DFT results

With r2SCAN+rVV10, we obtain for Pca2₁ HfO2 with 3.12% Sn on the cation sites (zero stress, one Hf31SnO64 SQS supercell, coherent switching, oxygen moving across the cation planes, Pbcm pathway) an average anion displacement relative to the cations of 0.693 Å and a mean effective charge of an anion over its switching displacement of -2.05 e.
With r2SCAN+rVV10, we obtain for Pca21-phase Hf0.5Zr0.5O2 doped with 6.25% Al and 3.12% Ce (cation-site basis) and containing 1.56% compensating O vacancies (O-site basis) (stress-free cell, one SQS of composition Zr15Hf14Al2CeO63, uniform +P to -P reversal, polar ↔ spacer layers) an average anion displacement relative to the cations of 0.504 Å and a mean effective charge of an anion over its switching displacement of -1.96 e.
Calculations on polar orthorhombic Hf0.5Zr0.5O2 (space group Pca2_1) with 12.5% of the cations replaced by Nb and 6.25% of the anions replaced by N (zero stress, one Hf14Zr14Nb4O60N4 SQS supercell, coherent switching, oxygen moving across the cation planes, Pbcm pathway) with r2SCAN+rVV10 yield an average anion displacement relative to the cations of 0.683 Å and a mean effective charge of an anion over its switching displacement of -2.03 e.
Calculations on Ca-doped polar orthorhombic HfO2 (Pca2₁) with Ca on 3.12% of cation sites and charge-compensating vacancies on 1.56% of O sites ((001) layer under equibiaxial strain of -3%, one Hf31CaO63 special quasi-random cell, domain-wall-free switching through Pbcm with oxygen displaced across the cation layers) with r2SCAN+rVV10 yield an average anion displacement relative to the cations of 0.680 Å and a mean effective charge of an anion over its switching displacement of -1.94 e.
Calculations on Pca21-phase Hf0.5Zr0.5O2 doped with 3.12% Ga and 3.12% Sc (cation-site basis) and containing 1.56% compensating O vacancies (O-site basis) (stress-free cell, one SQS of composition Hf15Zr15GaScO63, uniform +P to -P reversal, polar ↔ spacer layers) with r2SCAN+rVV10 yield an average anion displacement relative to the cations of 0.522 Å and a mean effective charge of an anion over its switching displacement of -1.96 e.
With r2SCAN+rVV10, we obtain for ferroelectric orthorhombic (Pca2_1) Hf0.5Zr0.5O2 with 1.56% uncompensated oxygen vacancies (per O site) (fully relaxed, one Hf16Zr16O63 SQS, uniform switching through the tetragonal P4_2/nmc structure) an average anion displacement relative to the cations of 0.592 Å and a mean effective charge of an anion over its switching displacement of -1.96 e.
Calculations on wurtzite GaN with In on 33.3% of the cation sites ((0001) film at 0% biaxial strain, one quasi-random Ga32In16N48 cell, uniform polarization reversal through the layered hexagonal structure) with r2SCAN+rVV10 yield an average anion displacement relative to the cations of 1.310 Å and a mean effective charge of an anion over its switching displacement of -2.97 e.
Calculations on Sc-doped polar orthorhombic ZrO2 (Pca2₁) with Sc on 6.25% of cation sites and charge-compensating vacancies on 1.56% of O sites ((001) film, +3% biaxial strain, Zr30Sc2O63 SQS cell, homogeneous polarization switching with polar and spacer layers interchanged) with r2SCAN+rVV10 yield an average anion displacement relative to the cations of 0.444 Å and a mean effective charge of an anion over its switching displacement of -1.83 e.
Calculations on ferroelectric orthorhombic (Pca2_1) Hf0.75Zr0.25O2 with 3.12% uncompensated oxygen vacancies (per O site) (zero stress, one Hf24Zr8O62 SQS supercell, coherent switching, oxygen moving across the cation planes, Pbcm pathway) with r2SCAN+rVV10 yield an average anion displacement relative to the cations of 0.695 Å and a mean effective charge of an anion over its switching displacement of -2.04 e.
Calculations on Pca2_1 ZrO2:Mo with 12.5% Mo and 6.25% charge-compensating vacancies, both on the cation sublattice (zero stress, one Zr26Mo4O64 SQS supercell, coherent switching, oxygen moving across the cation planes, Pbcm pathway) with r2SCAN+rVV10 yield an average anion displacement relative to the cations of 0.886 Å and a mean effective charge of an anion over its switching displacement of -1.98 e.
With r2SCAN+rVV10, we obtain for polar orthorhombic (Pca21) Hf0.5Zr0.5O2 with Ga on 3.12% of the cation sites and F on 1.56% of the anion sites (stress-free, one quasi-random Zr16Hf15GaO63F cell, uniform polarization reversal with oxygen crossing the cation planes, through Pbcm) an average anion displacement relative to the cations of 0.718 Å and a mean effective charge of an anion over its switching displacement of -2.00 e.
Calculations on wurtzite AlN with 33.3% In on the cation sublattice (Al32In16N48 SQS (one configuration), (0001) film strained biaxially by -3%, homogeneous +P to -P or reverse switching through the layered hexagonal structure) with r2SCAN+rVV10 yield an average anion displacement relative to the cations of 1.377 Å and a mean effective charge of an anion over its switching displacement of -2.89 e.
With r2SCAN+rVV10, we obtain for Pca2₁ ZrO2 with 6.25% Ti on the cation sites ((001) thin film, in-plane biaxial strain +1%, one Zr30Ti2O64 quasirandom supercell, homogeneous ferroelectric switching with the path passing through the tetragonal polymorph) (remark: the tetragonal structure is distorted) an average anion displacement relative to the cations of 0.522 Å and a mean effective charge of an anion over its switching displacement of -1.93 e.
With r2SCAN+rVV10, we obtain for the polar Pca2₁ phase of Hf0.5Zr0.5O2 with 12.5 cat.% Sc and 12.5 cat.% Ta (zero stress, one Hf12Zr12Sc4Ta4O64 SQS supercell, coherent switching, oxygen moving across the cation planes, Pbcm pathway) an average anion displacement relative to the cations of 0.691 Å and a mean effective charge of an anion over its switching displacement of -2.03 e.
With r2SCAN+rVV10, we obtain for polar orthorhombic (Pca21) ZrO2 with Ce on 6.25% of the cation sites ((111) film at 0% biaxial strain, one quasi-random Zr30Ce2O64 cell, uniform polarization reversal with oxygen crossing the cation planes, through Pbcm) an average anion displacement relative to the cations of 0.721 Å and a mean effective charge of an anion over its switching displacement of -2.03 e.
Calculations on polar orthorhombic (Pca21) Hf0.5Zr0.5O2 with Mg on 3.12% of the cation sites and compensating vacancies on 1.56% of the O sites ((001) film at -1% biaxial strain, one quasi-random Zr16Hf15MgO63 cell, uniform polarization reversal with the polar and spacer layers swapping roles) with r2SCAN+rVV10 yield an average anion displacement relative to the cations of 0.561 Å and a mean effective charge of an anion over its switching displacement of -2.00 e.
With r2SCAN+rVV10, we obtain for polar Pca2₁ orthorhombic Hf0.25Zr0.75O2 (stress-free cell, one SQS of composition Zr24Hf8O64, uniform +P to -P reversal, polar ↔ spacer layers) an average anion displacement relative to the cations of 0.575 Å and a mean effective charge of an anion over its switching displacement of -1.96 e.
With r2SCAN+rVV10, we obtain for polar orthorhombic HfO2 (space group Pca2_1) with 12.5% of the cations replaced by Sc and 6.25% of the anions replaced by F (zero stress, one Hf28Sc4O60F4 SQS supercell, coherent switching, oxygen moving across the cation planes, Pbcm pathway) an average anion displacement relative to the cations of 0.699 Å and a mean effective charge of an anion over its switching displacement of -1.90 e.
Calculations on Pca2₁ HfO2 with 6.25% Ce on the cation sites ((001) layer under equibiaxial strain of -3%, one Hf30Ce2O64 special quasi-random cell, domain-wall-free switching through Pbcm with oxygen displaced across the cation layers) with r2SCAN+rVV10 yield an average anion displacement relative to the cations of 0.701 Å and a mean effective charge of an anion over its switching displacement of -1.96 e.
Calculations on Pca21-phase Hf0.5Zr0.5O2 doped with 6.25% La and 3.12% Si (cation-site basis) and containing 1.56% compensating O vacancies (O-site basis) (zero stress, one Zr15Hf14La2SiO63 SQS supercell, coherent switching, oxygen moving across the cation planes, Pbcm pathway) with r2SCAN+rVV10 (remark: includes an atom's hop to another site) yield an average anion displacement relative to the cations of 0.753 Å and a mean effective charge of an anion over its switching displacement of -2.03 e.
With r2SCAN+rVV10, we obtain for wurtzite AlN with Lu on 33.3% of the cation sites ((0001) film at -1% biaxial strain, one quasi-random Al32Lu16N48 cell, uniform polarization reversal through the layered hexagonal structure) an average anion displacement relative to the cations of 1.163 Å and a mean effective charge of an anion over its switching displacement of -2.97 e.
With r2SCAN+rVV10, we obtain for wurtzite AlN with Mg on 12.5% of the cation sites and Sn on 12.5% of the cation sites (stress-free, one quasi-random Al36Mg6Sn6N48 cell, uniform polarization reversal through the layered hexagonal structure) an average anion displacement relative to the cations of 1.191 Å and a mean effective charge of an anion over its switching displacement of -2.99 e.
Calculations on polar orthorhombic HfO2 (space group Pca2_1) with 6.25% of the cations replaced by Sc and 3.12% of the anions replaced by F (zero stress, one Hf30Sc2O62F2 SQS supercell, coherent switching, oxygen moving across the cation planes, Pbcm pathway) with r2SCAN+rVV10 yield an average anion displacement relative to the cations of 0.696 Å and a mean effective charge of an anion over its switching displacement of -1.97 e.
With r2SCAN+rVV10, we obtain for wurtzite AlN with 8.33% Cr on the cation sublattice (stress-free, single Al44Cr4N48 special quasirandom structure, collective polarization reversal through the hexagonal-BN-like intermediate) (remark: an electronic state is unsure) an average anion displacement relative to the cations of 1.145 Å and a mean effective charge of an anion over its switching displacement of -2.98 e.